Pd (Fm-3m), P trapped at a vacancy by r2SCAN+rVV10 on rescaled r2SCAN geometries (remark: not checked against measurements; run without spin, though r2SCAN would give the crystal moments) => base-10 logarithm of the number of vacancies per host atom needed to bind half of the phosphorus atoms at 100 °C -17.7, base-10 logarithm of the number of vacancies per host atom needed to bind half of the phosphorus atoms at 400 °C -10.7, base-10 logarithm of the number of vacancies per host atom needed to bind half of the phosphorus atoms at 800 °C -7.4
Ni3 Si1 (#221), P bound to the Ni vacancy by PBEsol on rescaled r2SCAN geometries (remark: not checked against measurements; the small cell strains the interstitial, raising its energy) => base-10 logarithm of the number of vacancies per host atom needed to bind half of the phosphorus atoms at 100 °C -58.6, base-10 logarithm of the number of vacancies per host atom needed to bind half of the phosphorus atoms at 400 °C -32.7, base-10 logarithm of the number of vacancies per host atom needed to bind half of the phosphorus atoms at 800 °C -20.7
Al1 C1 Ti2 (#194), P bound to the C vacancy by r2SCAN+rVV10 on rescaled r2SCAN geometries (remark: not checked against measurements) => base-10 logarithm of the number of vacancies per host atom needed to bind half of the phosphorus atoms at 100 °C -22.7, base-10 logarithm of the number of vacancies per host atom needed to bind half of the phosphorus atoms at 400 °C -12.5, base-10 logarithm of the number of vacancies per host atom needed to bind half of the phosphorus atoms at 800 °C -7.7
ZrSi2 (Cmcm), P trapped at a vacancy of Si, the lowest of the inequivalent Si sites by DFT (r2SCAN) (remark: not checked against measurements) => base-10 logarithm of the number of vacancies per host atom needed to bind half of the phosphorus atoms at 100 °C -52.8, base-10 logarithm of the number of vacancies per host atom needed to bind half of the phosphorus atoms at 400 °C -29.3, base-10 logarithm of the number of vacancies per host atom needed to bind half of the phosphorus atoms at 800 °C -18.3